Relaxed structures from a DFT study of CCH2CH2CCCHCHC adsorbed on Ir(111) precovered with 3.9 N per nm²

They can include metastable forms and reference structures, such as a clean host or a free molecule. Learned potentials proposed many of the starting structures, and made any amorphous part.

A slab (C8H6Ir96N4), relaxed in rev-vdW-DF2 with the first 64 atoms held:
114
Lattice="10.9144 0 0 -5.4572 9.4522 0 0 0 27.5" pbc="T T F"
Ir 1.364 0.788 6
Ir 4.093 0.788 6
Ir 6.822 0.788 6
Ir 9.55 0.788 6
Ir 0 3.151 6
Ir 2.729 3.151 6
Ir 5.457 3.151 6
Ir 8.186 3.151 6
Ir -1.364 5.514 6
Ir 1.364 5.514 6
Ir 4.093 5.514 6
Ir 6.822 5.514 6
Ir -2.729 7.877 6
Ir 0 7.877 6
Ir 2.729 7.877 6
Ir 5.457 7.877 6
Ir 0 0 8.228
Ir 2.729 0 8.228
Ir 5.457 0 8.228
Ir 8.186 0 8.228
Ir -1.364 2.363 8.228
Ir 1.364 2.363 8.228
Ir 4.093 2.363 8.228
Ir 6.822 2.363 8.228
Ir -2.729 4.726 8.228
Ir 0 4.726 8.228
Ir 2.729 4.726 8.228
Ir 5.457 4.726 8.228
Ir -4.093 7.089 8.228
Ir -1.364 7.089 8.228
Ir 1.364 7.089 8.228
Ir 4.093 7.089 8.228
Ir 0 1.575 10.456
Ir 2.729 1.575 10.456
Ir 5.457 1.575 10.456
Ir 8.186 1.575 10.456
Ir -1.364 3.938 10.456
Ir 1.364 3.938 10.456
Ir 4.093 3.938 10.456
Ir 6.822 3.938 10.456
Ir -2.729 6.301 10.456
Ir 0 6.301 10.456
Ir 2.729 6.301 10.456
Ir 5.457 6.301 10.456
Ir -4.093 8.665 10.456
Ir -1.364 8.665 10.456
Ir 1.364 8.665 10.456
Ir 4.093 8.665 10.456
Ir 1.364 0.788 12.684
Ir 4.093 0.788 12.684
Ir 6.822 0.788 12.684
Ir 9.55 0.788 12.684
Ir 0 3.151 12.684
Ir 2.729 3.151 12.684
Ir 5.457 3.151 12.684
Ir 8.186 3.151 12.684
Ir -1.364 5.514 12.684
Ir 1.364 5.514 12.684
Ir 4.093 5.514 12.684
Ir 6.822 5.514 12.684
Ir -2.729 7.877 12.684
Ir 0 7.877 12.684
Ir 2.729 7.877 12.684
Ir 5.457 7.877 12.684
Ir 0.006 9.449 14.824
Ir 2.739 0.006 14.895
Ir 8.192 0.008 14.909
Ir -1.357 2.366 14.874
Ir 1.354 2.366 14.906
Ir 4.091 2.351 14.933
Ir 6.824 2.362 14.912
Ir -0.002 4.716 14.852
Ir 2.746 4.729 14.917
Ir 5.465 4.731 14.874
Ir 8.182 4.726 14.922
Ir -1.353 7.078 14.893
Ir 1.371 7.085 14.917
Ir 4.104 7.091 14.861
Ir 6.817 7.078 14.903
Ir 5.46 9.44 14.901
Ir 8.21 1.593 17.131
Ir 6.826 3.905 17.137
Ir -2.678 6.339 17.142
Ir 0.027 6.3 17.135
Ir -1.304 8.633 17.102
Ir 1.412 8.661 17.137
Ir 4.074 8.677 17.147
Ir 0.002 1.549 17.224
Ir 2.724 1.575 17.2
Ir 5.481 1.582 17.154
Ir 1.442 3.946 17.163
Ir 4.069 3.86 17.177
Ir -1.389 3.976 17.241
Ir 2.744 6.316 17.156
Ir -4.016 8.727 17.162
Ir 5.521 6.325 17.347
N 0.131 4.782 18.331
N 0.038 9.444 18.284
N 5.449 4.548 18.357
N 3.97 7.18 18.387
C 9.486 2.349 18.47
C -3.892 7.195 18.477
C 1.876 0.377 18.896
C 0.755 1.194 19.053
H -1.925 8.771 19.82
C -1.161 2.273 19.873
C -3.763 7.593 19.922
C -2.997 8.948 19.988
C 0.033 1.666 20.186
H 6.132 7.722 20.331
H -3.256 6.812 20.511
H 9.046 2.666 20.606
H -3.113 9.409 20.983
H 0.389 1.524 21.21

A slab (C8H6Ir96N4), relaxed in rev-vdW-DF2 with the first 64 atoms held:
114
Lattice="10.9144 0 0 -5.4572 9.4522 0 0 0 27.5" pbc="T T F"
Ir 1.364 0.788 6
Ir 4.093 0.788 6
Ir 6.822 0.788 6
Ir 9.55 0.788 6
Ir 0 3.151 6
Ir 2.729 3.151 6
Ir 5.457 3.151 6
Ir 8.186 3.151 6
Ir -1.364 5.514 6
Ir 1.364 5.514 6
Ir 4.093 5.514 6
Ir 6.822 5.514 6
Ir -2.729 7.877 6
Ir 0 7.877 6
Ir 2.729 7.877 6
Ir 5.457 7.877 6
Ir 0 0 8.228
Ir 2.729 0 8.228
Ir 5.457 0 8.228
Ir 8.186 0 8.228
Ir -1.364 2.363 8.228
Ir 1.364 2.363 8.228
Ir 4.093 2.363 8.228
Ir 6.822 2.363 8.228
Ir -2.729 4.726 8.228
Ir 0 4.726 8.228
Ir 2.729 4.726 8.228
Ir 5.457 4.726 8.228
Ir -4.093 7.089 8.228
Ir -1.364 7.089 8.228
Ir 1.364 7.089 8.228
Ir 4.093 7.089 8.228
Ir 0 1.575 10.456
Ir 2.729 1.575 10.456
Ir 5.457 1.575 10.456
Ir 8.186 1.575 10.456
Ir -1.364 3.938 10.456
Ir 1.364 3.938 10.456
Ir 4.093 3.938 10.456
Ir 6.822 3.938 10.456
Ir -2.729 6.301 10.456
Ir 0 6.301 10.456
Ir 2.729 6.301 10.456
Ir 5.457 6.301 10.456
Ir -4.093 8.665 10.456
Ir -1.364 8.665 10.456
Ir 1.364 8.665 10.456
Ir 4.093 8.665 10.456
Ir 1.364 0.788 12.684
Ir 4.093 0.788 12.684
Ir 6.822 0.788 12.684
Ir 9.55 0.788 12.684
Ir 0 3.151 12.684
Ir 2.729 3.151 12.684
Ir 5.457 3.151 12.684
Ir 8.186 3.151 12.684
Ir -1.364 5.514 12.684
Ir 1.364 5.514 12.684
Ir 4.093 5.514 12.684
Ir 6.822 5.514 12.684
Ir -2.729 7.877 12.684
Ir 0 7.877 12.684
Ir 2.729 7.877 12.684
Ir 5.457 7.877 12.684
Ir -2.731 9.451 14.828
Ir -0.002 0.004 14.905
Ir 5.449 0.005 14.895
Ir 1.36 2.362 14.912
Ir 4.099 2.369 14.911
Ir 6.826 2.363 14.851
Ir 9.539 2.365 14.853
Ir 0.016 4.729 14.908
Ir 2.734 4.746 14.863
Ir 5.458 4.736 14.921
Ir 8.189 4.711 14.888
Ir -4.083 7.081 14.916
Ir -1.366 7.103 14.877
Ir 1.363 7.086 14.872
Ir 4.088 7.083 14.901
Ir 2.749 9.449 14.957
Ir 0.018 1.558 17.135
Ir 5.472 1.589 17.142
Ir 1.383 3.91 17.135
Ir 4.08 3.908 17.142
Ir -1.361 8.647 17.132
Ir -4.1 8.694 17.133
Ir 1.315 8.693 17.093
Ir 2.754 1.583 17.151
Ir -1.295 3.963 17.171
Ir -2.678 6.236 17.154
Ir -0.086 6.299 17.169
Ir 4.126 8.639 17.15
Ir 8.187 1.533 17.255
Ir 6.811 3.949 17.252
Ir 5.542 6.313 17.283
Ir 2.746 6.348 17.361
N -1.248 2.413 18.33
N -2.718 9.445 18.296
N 6.747 2.32 18.406
N 2.723 4.565 18.366
C 1.152 7.133 18.433
C 6.985 5.512 18.516
C 4.985 7.025 19.042
C 3.651 7.394 18.976
C 1.419 7.654 19.747
C 6.79 5.678 19.994
C 2.748 7.808 20.025
C 5.942 6.956 20.196
H -4.316 7.844 20.163
H 6.239 4.801 20.376
H 0.605 7.956 20.409
H -3.158 5.731 20.52
H 3.122 8.261 20.947
H 5.417 6.956 21.165

A slab (C8H6Ir96N4), relaxed in rev-vdW-DF2 with the first 64 atoms held:
114
Lattice="10.9144 0 0 -5.4572 9.4522 0 0 0 27.5" pbc="T T F"
Ir 1.364 0.788 6
Ir 4.093 0.788 6
Ir 6.822 0.788 6
Ir 9.55 0.788 6
Ir 0 3.151 6
Ir 2.729 3.151 6
Ir 5.457 3.151 6
Ir 8.186 3.151 6
Ir -1.364 5.514 6
Ir 1.364 5.514 6
Ir 4.093 5.514 6
Ir 6.822 5.514 6
Ir -2.729 7.877 6
Ir 0 7.877 6
Ir 2.729 7.877 6
Ir 5.457 7.877 6
Ir 0 0 8.228
Ir 2.729 0 8.228
Ir 5.457 0 8.228
Ir 8.186 0 8.228
Ir -1.364 2.363 8.228
Ir 1.364 2.363 8.228
Ir 4.093 2.363 8.228
Ir 6.822 2.363 8.228
Ir -2.729 4.726 8.228
Ir 0 4.726 8.228
Ir 2.729 4.726 8.228
Ir 5.457 4.726 8.228
Ir -4.093 7.089 8.228
Ir -1.364 7.089 8.228
Ir 1.364 7.089 8.228
Ir 4.093 7.089 8.228
Ir 0 1.575 10.456
Ir 2.729 1.575 10.456
Ir 5.457 1.575 10.456
Ir 8.186 1.575 10.456
Ir -1.364 3.938 10.456
Ir 1.364 3.938 10.456
Ir 4.093 3.938 10.456
Ir 6.822 3.938 10.456
Ir -2.729 6.301 10.456
Ir 0 6.301 10.456
Ir 2.729 6.301 10.456
Ir 5.457 6.301 10.456
Ir -4.093 8.665 10.456
Ir -1.364 8.665 10.456
Ir 1.364 8.665 10.456
Ir 4.093 8.665 10.456
Ir 1.364 0.788 12.684
Ir 4.093 0.788 12.684
Ir 6.822 0.788 12.684
Ir 9.55 0.788 12.684
Ir 0 3.151 12.684
Ir 2.729 3.151 12.684
Ir 5.457 3.151 12.684
Ir 8.186 3.151 12.684
Ir -1.364 5.514 12.684
Ir 1.364 5.514 12.684
Ir 4.093 5.514 12.684
Ir 6.822 5.514 12.684
Ir -2.729 7.877 12.684
Ir 0 7.877 12.684
Ir 2.729 7.877 12.684
Ir 5.457 7.877 12.684
Ir 5.458 0.007 14.838
Ir 0.005 4.715 14.843
Ir 4.106 7.094 14.845
Ir 2.745 0.007 14.908
Ir 8.19 0.005 14.902
Ir -1.356 2.364 14.882
Ir 1.361 2.355 14.94
Ir 4.083 2.354 14.879
Ir 6.812 2.36 14.931
Ir -2.72 4.724 14.895
Ir 2.738 4.722 14.908
Ir 5.468 4.731 14.926
Ir -4.093 7.088 14.879
Ir -1.357 7.08 14.899
Ir 1.374 7.086 14.917
Ir -5.452 9.442 14.905
Ir 8.196 1.573 17.129
Ir 4.101 3.939 17.149
Ir 1.409 3.971 17.146
Ir 6.846 3.953 17.06
Ir -2.704 6.311 17.14
Ir 0.028 6.308 17.135
Ir -1.301 8.621 17.11
Ir 1.409 8.652 17.131
Ir 4.072 8.668 17.144
Ir -0.005 1.541 17.236
Ir -1.395 3.972 17.248
Ir 2.767 6.295 17.156
Ir -4.03 8.705 17.161
Ir 2.715 1.557 17.316
Ir 5.521 1.609 17.266
Ir 5.504 6.274 17.295
N 0.109 4.786 18.332
N 0.04 9.342 18.323
N 4.119 2.467 18.404
N 4.041 7.149 18.365
C 9.463 2.351 18.467
C -3.951 7.136 18.459
C 1.793 0.297 18.931
C 0.681 1.129 19.081
C -1.226 2.236 19.875
C -3.844 7.509 19.913
H -2.01 8.698 19.857
C -3.085 8.863 20.016
C -0.059 1.587 20.205
H 6.045 7.628 20.308
H -3.342 6.718 20.494
H 8.968 2.627 20.596
H -3.22 9.31 21.016
H 0.26 1.402 21.234

A slab (C8H6Ir96N4), relaxed in rev-vdW-DF2 with the first 64 atoms held:
114
Lattice="10.9144 0 0 -5.4572 9.4522 0 0 0 27.5" pbc="T T F"
Ir 1.364 0.788 6
Ir 4.093 0.788 6
Ir 6.822 0.788 6
Ir 9.55 0.788 6
Ir 0 3.151 6
Ir 2.729 3.151 6
Ir 5.457 3.151 6
Ir 8.186 3.151 6
Ir -1.364 5.514 6
Ir 1.364 5.514 6
Ir 4.093 5.514 6
Ir 6.822 5.514 6
Ir -2.729 7.877 6
Ir 0 7.877 6
Ir 2.729 7.877 6
Ir 5.457 7.877 6
Ir 0 0 8.228
Ir 2.729 0 8.228
Ir 5.457 0 8.228
Ir 8.186 0 8.228
Ir -1.364 2.363 8.228
Ir 1.364 2.363 8.228
Ir 4.093 2.363 8.228
Ir 6.822 2.363 8.228
Ir -2.729 4.726 8.228
Ir 0 4.726 8.228
Ir 2.729 4.726 8.228
Ir 5.457 4.726 8.228
Ir -4.093 7.089 8.228
Ir -1.364 7.089 8.228
Ir 1.364 7.089 8.228
Ir 4.093 7.089 8.228
Ir 0 1.575 10.456
Ir 2.729 1.575 10.456
Ir 5.457 1.575 10.456
Ir 8.186 1.575 10.456
Ir -1.364 3.938 10.456
Ir 1.364 3.938 10.456
Ir 4.093 3.938 10.456
Ir 6.822 3.938 10.456
Ir -2.729 6.301 10.456
Ir 0 6.301 10.456
Ir 2.729 6.301 10.456
Ir 5.457 6.301 10.456
Ir -4.093 8.665 10.456
Ir -1.364 8.665 10.456
Ir 1.364 8.665 10.456
Ir 4.093 8.665 10.456
Ir 1.364 0.788 12.684
Ir 4.093 0.788 12.684
Ir 6.822 0.788 12.684
Ir 9.55 0.788 12.684
Ir 0 3.151 12.684
Ir 2.729 3.151 12.684
Ir 5.457 3.151 12.684
Ir 8.186 3.151 12.684
Ir -1.364 5.514 12.684
Ir 1.364 5.514 12.684
Ir 4.093 5.514 12.684
Ir 6.822 5.514 12.684
Ir -2.729 7.877 12.684
Ir 0 7.877 12.684
Ir 2.729 7.877 12.684
Ir 5.457 7.877 12.684
Ir 2.724 4.714 14.836
Ir -1.366 7.083 14.848
Ir 2.736 9.451 14.837
Ir -0.004 0.022 14.927
Ir -1.357 2.356 14.884
Ir 1.378 2.356 14.928
Ir 4.079 2.354 14.9
Ir 6.843 2.352 14.88
Ir -2.731 4.731 14.928
Ir 0.008 4.712 14.897
Ir 5.461 4.728 14.9
Ir -4.085 7.105 14.853
Ir 1.361 7.079 14.907
Ir 4.094 7.082 14.913
Ir -2.729 9.446 14.929
Ir 0.004 9.45 14.911
Ir 5.46 1.612 17.133
Ir -1.353 3.93 17.115
Ir 1.372 3.92 17.141
Ir 6.788 3.89 17.06
Ir 0.011 6.271 17.126
Ir 2.727 6.292 17.148
Ir 5.444 6.275 17.145
Ir 1.4 8.619 17.134
Ir 4.092 8.627 17.137
Ir -4.139 8.66 17.143
Ir 8.144 1.576 17.235
Ir 4.144 3.93 17.154
Ir -2.718 6.237 17.25
Ir -1.307 8.647 17.241
Ir 2.735 1.477 17.382
Ir 0.041 1.583 17.359
N 2.757 4.697 18.284
N 6.73 7.115 18.318
N 2.731 9.337 18.348
N -1.265 7.024 18.376
C 4.329 0.817 18.524
C 9.433 2.502 18.468
C 0.656 1.415 19.265
C 2.01 1.356 19.3
C 4.187 0.765 19.943
C -1.391 2.513 19.967
H -1.03 3.505 20.289
H 10.038 0.445 20.365
C 2.919 1.063 20.358
C -0.37 1.427 20.352
H 8.534 2.347 20.419
H 5.017 0.469 20.588
H 0.073 1.603 21.345
H 2.595 1.024 21.402

A slab (C8H6Ir96N4), relaxed in rev-vdW-DF2 with the first 64 atoms held:
114
Lattice="10.9144 0 0 -5.4572 9.4522 0 0 0 27.5" pbc="T T F"
Ir 1.364 0.788 6
Ir 4.093 0.788 6
Ir 6.822 0.788 6
Ir 9.55 0.788 6
Ir 0 3.151 6
Ir 2.729 3.151 6
Ir 5.457 3.151 6
Ir 8.186 3.151 6
Ir -1.364 5.514 6
Ir 1.364 5.514 6
Ir 4.093 5.514 6
Ir 6.822 5.514 6
Ir -2.729 7.877 6
Ir 0 7.877 6
Ir 2.729 7.877 6
Ir 5.457 7.877 6
Ir 0 0 8.228
Ir 2.729 0 8.228
Ir 5.457 0 8.228
Ir 8.186 0 8.228
Ir -1.364 2.363 8.228
Ir 1.364 2.363 8.228
Ir 4.093 2.363 8.228
Ir 6.822 2.363 8.228
Ir -2.729 4.726 8.228
Ir 0 4.726 8.228
Ir 2.729 4.726 8.228
Ir 5.457 4.726 8.228
Ir -4.093 7.089 8.228
Ir -1.364 7.089 8.228
Ir 1.364 7.089 8.228
Ir 4.093 7.089 8.228
Ir 0 1.575 10.456
Ir 2.729 1.575 10.456
Ir 5.457 1.575 10.456
Ir 8.186 1.575 10.456
Ir -1.364 3.938 10.456
Ir 1.364 3.938 10.456
Ir 4.093 3.938 10.456
Ir 6.822 3.938 10.456
Ir -2.729 6.301 10.456
Ir 0 6.301 10.456
Ir 2.729 6.301 10.456
Ir 5.457 6.301 10.456
Ir -4.093 8.665 10.456
Ir -1.364 8.665 10.456
Ir 1.364 8.665 10.456
Ir 4.093 8.665 10.456
Ir 1.364 0.788 12.684
Ir 4.093 0.788 12.684
Ir 6.822 0.788 12.684
Ir 9.55 0.788 12.684
Ir 0 3.151 12.684
Ir 2.729 3.151 12.684
Ir 5.457 3.151 12.684
Ir 8.186 3.151 12.684
Ir -1.364 5.514 12.684
Ir 1.364 5.514 12.684
Ir 4.093 5.514 12.684
Ir 6.822 5.514 12.684
Ir -2.729 7.877 12.684
Ir 0 7.877 12.684
Ir 2.729 7.877 12.684
Ir 5.457 7.877 12.684
Ir 8.2 0.003 14.843
Ir 2.731 4.712 14.845
Ir -1.364 7.089 14.834
Ir 5.468 0.006 14.895
Ir 10.909 0.006 14.899
Ir -1.359 2.357 14.882
Ir 1.378 2.356 14.923
Ir 4.079 2.356 14.886
Ir 6.829 2.361 14.915
Ir -2.725 4.736 14.904
Ir 0.005 4.723 14.901
Ir 5.459 4.715 14.928
Ir -4.089 7.089 14.874
Ir 1.374 7.086 14.916
Ir 4.106 7.078 14.916
Ir -2.726 9.444 14.931
Ir 5.488 1.561 17.144
Ir 6.846 3.94 17.059
Ir -1.346 3.954 17.117
Ir 1.366 3.963 17.144
Ir 0.038 6.28 17.132
Ir 2.758 6.309 17.146
Ir -1.28 8.636 17.113
Ir 4.104 8.623 17.142
Ir 1.384 8.658 17.139
Ir 0.046 1.61 17.227
Ir 5.497 6.309 17.167
Ir -4.107 8.692 17.173
Ir 2.759 1.478 17.335
Ir 8.165 1.601 17.254
Ir 4.157 3.944 17.261
Ir -2.71 6.262 17.27
N 2.662 4.768 18.332
N -1.23 7.116 18.34
N 2.754 9.342 18.336
N 4.218 2.304 18.405
C -1.366 2.488 18.461
C 6.788 7.116 18.47
C 1.744 0.254 18.947
C 0.719 1.192 19.076
C -1.114 2.419 19.866
C -4.034 7.479 19.927
H -2.154 8.592 19.964
C -3.226 8.805 20.061
C 0.036 1.742 20.196
H 5.853 7.634 20.302
H -3.575 6.667 20.513
H 9.107 2.857 20.587
H -3.398 9.263 21.05
H 0.377 1.591 21.224

A slab (Ir96N4), relaxed in rev-vdW-DF2 with the first 64 atoms held:
100
Lattice="10.9144 0 0 -5.4572 9.4522 0 0 0 27.5" pbc="T T F"
Ir 1.364 0.788 6
Ir 4.093 0.788 6
Ir 6.822 0.788 6
Ir 9.55 0.788 6
Ir 0 3.151 6
Ir 2.729 3.151 6
Ir 5.457 3.151 6
Ir 8.186 3.151 6
Ir -1.364 5.514 6
Ir 1.364 5.514 6
Ir 4.093 5.514 6
Ir 6.822 5.514 6
Ir -2.729 7.877 6
Ir 0 7.877 6
Ir 2.729 7.877 6
Ir 5.457 7.877 6
Ir 0 0 8.228
Ir 2.729 0 8.228
Ir 5.457 0 8.228
Ir 8.186 0 8.228
Ir -1.364 2.363 8.228
Ir 1.364 2.363 8.228
Ir 4.093 2.363 8.228
Ir 6.822 2.363 8.228
Ir -2.729 4.726 8.228
Ir 0 4.726 8.228
Ir 2.729 4.726 8.228
Ir 5.457 4.726 8.228
Ir -4.093 7.089 8.228
Ir -1.364 7.089 8.228
Ir 1.364 7.089 8.228
Ir 4.093 7.089 8.228
Ir 0 1.575 10.456
Ir 2.729 1.575 10.456
Ir 5.457 1.575 10.456
Ir 8.186 1.575 10.456
Ir -1.364 3.938 10.456
Ir 1.364 3.938 10.456
Ir 4.093 3.938 10.456
Ir 6.822 3.938 10.456
Ir -2.729 6.301 10.456
Ir 0 6.301 10.456
Ir 2.729 6.301 10.456
Ir 5.457 6.301 10.456
Ir -4.093 8.665 10.456
Ir -1.364 8.665 10.456
Ir 1.364 8.665 10.456
Ir 4.093 8.665 10.456
Ir 1.364 0.788 12.684
Ir 4.093 0.788 12.684
Ir 6.822 0.788 12.684
Ir 9.55 0.788 12.684
Ir 0 3.151 12.684
Ir 2.729 3.151 12.684
Ir 5.457 3.151 12.684
Ir 8.186 3.151 12.684
Ir -1.364 5.514 12.684
Ir 1.364 5.514 12.684
Ir 4.093 5.514 12.684
Ir 6.822 5.514 12.684
Ir -2.729 7.877 12.684
Ir 0 7.877 12.684
Ir 2.729 7.877 12.684
Ir 5.457 7.877 12.684
Ir 0.004 4.731 14.85
Ir 0.004 9.451 14.84
Ir 2.743 0.006 14.894
Ir -1.351 2.369 14.885
Ir 1.359 2.377 14.888
Ir 4.102 2.363 14.911
Ir 6.823 2.356 14.912
Ir -2.727 4.731 14.915
Ir 2.741 4.735 14.926
Ir 5.456 4.726 14.863
Ir -1.349 7.088 14.906
Ir 1.364 7.085 14.921
Ir 4.093 7.078 14.855
Ir 6.805 7.074 14.912
Ir 2.722 9.443 14.913
Ir 5.458 9.434 14.892
Ir 0.012 1.514 17.071
Ir 2.685 1.597 17.079
Ir 5.464 1.578 17.145
Ir 8.254 1.603 17.081
Ir -2.733 6.334 17.07
Ir 0.004 6.295 17.145
Ir 2.72 6.318 17.144
Ir -4.052 8.67 17.072
Ir 1.374 8.653 17.142
Ir -1.398 3.896 17.163
Ir 1.419 3.9 17.156
Ir 4.076 3.867 17.17
Ir 6.879 3.886 17.163
Ir 5.507 6.31 17.236
Ir -1.42 8.625 17.167
Ir 4.093 8.723 17.162
N 5.477 4.602 18.302
N 0.01 4.697 18.257
N 4.022 7.151 18.303
N -0.02 9.434 18.255
